DFT results

1. BP, 2D form: revPBE+D3(BJ) ionization energy 5.05 eV
2. trigonal TiVMo$_{6}$N$_{8}$ (P-3m1, No. 164): MACE-MPA-0 (machine-learned potential) cell volume per atom 9.8 Å³ per atom
3. monoclinic Hf$_{3}$W$_{3}$C$_{5}$ (Cm, No. 8), Ta dopant on a Hf site (TaHf) (site 1 of 2), 11.1% Ta-doped: revPBE mean density of states in a window of roughly ±0.4 eV centred on E$_{F}$ 0.357 states/eV per atom
4. monoclinic GeCSi$_{6}$ (Cm, No. 8): SCAN mean density of states in a window of roughly ±0.4 eV centred on E$_{F}$ 0.079 states/eV per atom
5. rhombohedral GeSb$_{2}$Se$_{2}$Te$_{2}$ (R3m, No. 160), neutral vacancy on the Sb sublattice (VSb) (next to 3 Se and 3 Te), 28-atom supercell, referenced to the pure elements: rev-vdW-DF2 defect formation enthalpy ΔH$_{f}$ 1.34 eV
6. rhombohedral SrCaSTe(11-20) slab (R3m, No. 160), 6.6 Å thick layer: PBE0@PBE electron affinity χ 2.12 eV
7. orthorhombic MgGaAlO$_{4}$ (Imma, No. 74), neutral vacancy on the O sublattice (VO) (next to 2 Al, 1 Ga and 1 Mg), 28-atom supercell, referenced to the pure elements: MACE-MPA-0 (machine-learned potential) defect formation enthalpy ΔH$_{f}$ 6.57 eV
8. Nb$_{2}$CAs MAX phase, neutral H at an interstitial site ($\mathrm{H_{i}}$), 32-atom supercell, referenced to the pure elements: DFT-PBEsol defect formation enthalpy ΔH$_{f}$ 1.11 eV
9. Al4PAs3 (Cm), neutral As vacancy (site 4 of 4), 32-atom cell: DFT-PBE average outward movement of the atoms coordinating the defect site -0.200 Å, largest displacement of a host atom 0.660 Å
10. NbSi3C4 (P3m1), neutral C vacancy (site 2 of 4), 32-atom cell: DFT-PBEsol mean density of states in a window of roughly ±0.4 eV centred on E$_{F}$ 0.298 states/eV per atom
11. tetragonal Hf$_{4}$SnGeSi$_{2}$O$_{16}$ (P-4m2, No. 115), neutral vacancy on the O sublattice (VO) (site 2 of 4), 24-atom supercell, referenced to the pure elements: MACE-MPA-0 (machine-learned potential) defect formation enthalpy ΔH$_{f}$ 3.67 eV
12. hexagonal YN (P6$_{3}$/mmc, No. 194), O dopant on a N site (ON), on 1 of 24 sublattice sites: r2SCAN+rVV10 calculated largest gap near E$_{F}$ 1.172 eV, calculated energy gap between occupied and unoccupied states 0.000 eV [experiment: undoped YN (Fm-3m): band gap 1.5 eV]
13. rhombohedral Mg$_{2}$SnGeO$_{6}$ (R3, No. 146), neutral antisite Sn on the Ge sublattice (SnGe), 40-atom supercell, referenced to the pure elements: DFT-r2SCAN (remark: doubtful: it includes the strain energy of another functional's geometry) defect formation enthalpy ΔH$_{f}$ -0.17 eV
14. trigonal Zr$_{2}$S$_{2}$SeTe (P3m1, No. 156): PBE+D3(BJ) mean density of states in a window of roughly ±0.4 eV centred on E$_{F}$ 0.546 states/eV per atom
15. cubic RhAl$_{3}$ (Pm-3m, No. 221), neutral vacancy on the Al sublattice (VAl), Al-rich limit, 32-atom supercell: PET-OMAD-S (machine-learned potential) defect formation enthalpy ΔH$_{f}$ 0.52 eV
16. rhombohedral ordered AlP$_{0.5}$Sb$_{0.5}$ (R3m, No. 160): HSE06@PBE calculated E$_{g}$^dir 0.947 eV
17. ZrSeTe (P3m1), sheet, 1 layer: PBE+D3(BJ) average nearest-neighbor distance 2.750 Å, vertical distance between the top and bottom atoms 3.411 Å, cell parameter a 3.817 Å
18. trigonal SrCdSnH$_{2}$(11-20) slab (P3m1, No. 156), 14.2 Å thick layer: DFT (LDA) electron affinity χ 4.10 eV
19. monoclinic Re$_{2}$SbS$_{2}$ (P2$_{1}$/m, No. 11): MACE-MPA-0 (machine-learned potential) elastic-constant Debye temperature T$_{D}$ 265.6 K
20. Ga5AlP3As3 (P1), Si substituting for As (next to 4 Ga), 1 in 9: PET-OMat-S+D3(BJ) (machine-learned potential) substitution energy E$_{sub}$ 1.19 eV
21. BNbO4 (I41/amd), neutral B vacancy, 36-atom cell: DFT (LDA) (remark: doubtful: the moment doesn't fit the electron count, so bands are partly filled on this k-mesh) net magnetic moment of the simulation cell (spin only) 2.726 μ_B, maximum spin magnetic moment on a single atom 0.465 μ_B
22. trigonal ZnCd$_{2}$Se$_{2}$Te (P3m1, No. 156), neutral vacancy on the Se sublattice (VSe) (next to 3 Cd and 1 Zn), 24-atom supercell, referenced to the pure elements: DFT-PBE (remark: doubtful) defect formation enthalpy ΔH$_{f}$ 2.76 eV
23. GaAlPSb (R3m), neutral Al vacancy, under -2.25% of biaxial strain in the (0001) plane (on the ordered crystal's own axes), 28-atom cell, from the pure elements: DFT-r2SCAN defect formation enthalpy ΔH$_{f}$ 1.29 eV
24. NiCoB2 (P21/m), (001) surface, 16.0 Å film: DFT (LDA) (remark: doubtful: it includes the strain energy of another functional's geometry) surface energy 2.75 J m-2